DFT results

According to a photodiode's simulation (drift-diffusion, with HSE06's gap and carriers and r²SCAN's spectrum), tetragonal ZnBeSi$_{2}$P$_{4}$ [I$\bar{4}$] (remark: for evenly absorbed light, since the calculation absorbs none) has a photodiode f$_{3dB}$ of 82.26 GHz and a saturation current density J$_{sat}$ of 36501.3 A/cm².
At the a photodiode's simulation (drift-diffusion, with HSE06's gap and carriers and r²SCAN+rVV10's spectrum) level, monoclinic In$_{2}$ZnTeS$_{3}$ [P2/m] (remark: for evenly absorbed light, since the calculation absorbs none) shows a photodiode f$_{3dB}$ of 4.64 GHz and a saturation current density J$_{sat}$ of 811.0 A/cm².
According to a photodiode's simulation (drift-diffusion, with HSE06's gap and carriers and r²SCAN+rVV10's spectrum), orthorhombic Bi$_{2}$Se$_{2}$S [Pnma] has a photodiode f$_{3dB}$ of 2.33 GHz, a bandwidth-efficiency product of 2.32 GHz, a saturation current density J$_{sat}$ of 1106.7 A/cm² and a quantum efficiency η at λ = 850 nm of 99 %.
According to a photodiode's simulation (drift-diffusion, with HSE06's gap and AMSET on r²SCAN's bands), monoclinic Bi$_{3}$SbTe$_{6}$ [P2$_{1}$/m] has a photodiode f$_{3dB}$ of 5.69 GHz, a bandwidth-efficiency product of 5.69 GHz and a saturation current density J$_{sat}$ of 1615.1 A/cm².
According to a photodiode's simulation (drift-diffusion, with HSE06's gap and AMSET on r²SCAN's bands), orthorhombic GeAsSe [Pnna] has a photodiode f$_{3dB}$ of 3.70 GHz, a bandwidth-efficiency product of 3.70 GHz, a saturation current density J$_{sat}$ of 180.5 A/cm² and a quantum efficiency η at λ = 355 nm of 100 %.
At the a photodiode's simulation (drift-diffusion, with HSE06's gap and carriers and r²SCAN+rVV10's spectrum) level, Hg2Cd3SeS4 [I-4m2] shows a photodiode f$_{3dB}$ of 12.57 GHz, a bandwidth-efficiency product of 11.32 GHz, a saturation current density J$_{sat}$ of 3118.5 A/cm² and a quantum efficiency η at λ = 940 nm of 90 %.
According to a photodiode's simulation (drift-diffusion, with HSE06's gap and carriers and r²SCAN's spectrum), orthorhombic Bi$_{2}$S$_{3}$ (bismuth sulfide) [Pnma] (remark: for evenly absorbed light, since the calculation absorbs none) has a photodiode f$_{3dB}$ of 0.86 GHz and a saturation current density J$_{sat}$ of 821.9 A/cm².
According to a photodiode's simulation (drift-diffusion, with HSE06's gap and carriers and r²SCAN+rVV10's spectrum), monoclinic AgYSrS$_{3}$ [C2/m] (remark: for evenly absorbed light, since the calculation absorbs none) has a photodiode f$_{3dB}$ of 2.71 GHz and a saturation current density J$_{sat}$ of 666.7 A/cm².
According to a photodiode's simulation (drift-diffusion, with HSE06's gap and AMSET on r²SCAN's bands), monoclinic Ag$_{5}$YBa$_{2}$Se$_{6}$ [C2/m] has a photodiode f$_{3dB}$ of 1.28 GHz, a bandwidth-efficiency product of 1.28 GHz, a saturation current density J$_{sat}$ of 111.5 A/cm² and a quantum efficiency η at λ = 355 nm of 100 %.
At the a photodiode's simulation (drift-diffusion, with HSE06's gap and AMSET on r²SCAN's bands) level, monoclinic TlSbP$_{2}$S$_{6}$ [P2$_{1}$] shows a photodiode f$_{3dB}$ of 0.30 GHz, a bandwidth-efficiency product of 0.30 GHz, a saturation current density J$_{sat}$ of 34.1 A/cm² and a quantum efficiency η at λ = 355 nm of 100 %.
According to a photodiode's simulation (drift-diffusion, with HSE06's gap and AMSET on r²SCAN's bands), ScSb3Te6 [R-3m] has a photodiode f$_{3dB}$ of 7.22 GHz, a bandwidth-efficiency product of 7.22 GHz, a saturation current density J$_{sat}$ of 1758.4 A/cm² and a quantum efficiency η at λ = 580 nm of 100 %.
At the a photodiode's simulation (drift-diffusion, with HSE06's gap and AMSET on r²SCAN's bands) level, rhombohedral Mg$_{3}$TeO$_{6}$ (magnesium orthotellurate) [R$\bar{3}$] shows a photodiode f$_{3dB}$ of 12.806 GHz, a bandwidth-efficiency product of 12.77 GHz, a saturation current density J$_{sat}$ of 1671.5 A/cm² and a quantum efficiency η at λ = 213 nm of 100 %.